Calculations on monoclinic LuNaAs2O7 (space group C2) (keeping the NaScAs2O7 lattice) with HSE06 yield a calculated E_g (direct) of 5.936 eV.
Calculations on monoclinic MgAg2GeSe2Te2 (space group C2) with PBEsol yield a calculated E_g (direct) of 0.166 eV.
Calculations on orthorhombic ordered In0.75Al0.25P0.25As0.75 (space group Pmm2) (2 GPa) with CAM-B3LYP yield a calculated E_g (direct) of 3.474 eV.
With PBEsol, we obtain for trigonal Pb3Mg3Se5Te (space group P3m1) a calculated E_g (direct) of 1.297 eV.
With GW (G₀W₀@r²SCAN), we obtain for chalcopyrite ZnSiN2 (5 GPa) a calculated E_g (direct) of 4.978 eV.
With r²SCANh, we obtain for tetragonal ordered In0.6Ga0.4As (space group I-4m2) a calculated E_g (direct) of 0.668 eV.
Calculations on monoclinic HfNa2Cl2Br4 (space group C2/m) (keeping the In2HfCl2Br4 lattice) with rev-vdW-DF2 yield a calculated E_g (direct) of 3.204 eV.
Calculations on tetragonal ordered RbMgAs0.5Sb0.5 (space group P4mm) with DD-r²SCANH yield a calculated E_g (direct) of 2.164 eV.
With HSE06, we obtain for trigonal Sc2GeSb2Te7 (space group P-3m1) ((0001)-plane biaxial strain: -1%) a calculated E_g (direct) of 0.744 eV.
Calculations on BaTa2O6 (space group P-31m) (+1.6% biaxial strain in the (0001) plane) with DD-r²SCANH yield a calculated E_g (direct) of 6.776 eV. In experiments on unstrained BaTa2O6 (tetragonal, P4/mbm), the band gap is 3.8 eV.
Calculations on monoclinic ordered ZnSe0.6S0.2Te0.2 (space group Cm) ((001)-plane biaxial strain: +2%) with r²SCAN yield a calculated E_g (direct) of 1.540 eV.
With HSE06, we obtain for rhombohedral TiBaO3 (uniaxial ε_[11-20] = +1.5%, ε_⊥ = 0) a calculated E_g (direct) of 4.222 eV. In the lab, unstrained TiBaO3 (tetragonal, P4mm) shows a smallest direct gap of 3.13 eV (single crystal, 298 K, from k^2 extrapolation, optical absorption edge).
Calculations on trigonal Al2InSbAs2 (space group P3m1) with HSE06 yield a calculated E_g (direct) of 1.028 eV.
Calculations on monoclinic GaIn2Cu3O6 (space group C2/m) with TPSSh yield a calculated E_g (direct) of 1.347 eV.
Calculations on InAl2N3 (space group I-4m2) (+1.5% uniaxial strain along [110]) with DD-r²SCANH yield a calculated E_g (direct) of 3.386 eV.
Calculations on orthorhombic Pb3SnSe2Te2 (space group Fmm2) with HSE06 yield a calculated E_g (direct) of 0.400 eV.
With GW (G₀W₀@HSE06), we obtain for YAuOS (space group Cmme) a calculated E_g (direct) of 1.017 eV.
Calculations on tetragonal AuCs5Cl4 (space group I4/mmm) (keeping the Cs5AuBr4 lattice) with HSE06 yield a calculated E_g (direct) of 3.280 eV.
Calculations on tetragonal MgBaO2 (space group P4/nmm) with GW (G₀W₀@r²SCAN) yield a calculated E_g (direct) of 4.671 eV.
Calculations on rutile TiO2 (space group P42/mnm) (+1.8% shear strain between [110] and [001]) with LC-ωPBE yield a calculated E_g (direct) of 8.769 eV. Measurements on unstrained TiO2 (rutile, P42/mnm) find a smallest direct gap of 3.2 eV.
Calculations on orthorhombic ZnCu2SiS2Se2 (space group Fmm2) ((001)-plane biaxial strain: -2%) with DD-r²SCANH yield a calculated E_g (direct) of 2.261 eV.
Calculations on AlBN2 (space group P-4m2) (+1.5% biaxial strain in the (110) plane) with DD-r²SCANH yield a calculated E_g (direct) of 5.160 eV.
Calculations on trigonal AlIn5As3P3 (space group P3m1) with WC (remark: doubtful: the gap is so narrow that the bands may be crossed or inverted) yield a calculated E_g (direct) of 0.125 eV.
Calculations on monoclinic ordered LiAlS0.5Se1.5 (space group C2) with HSE06 yield a calculated E_g (direct) of 4.056 eV.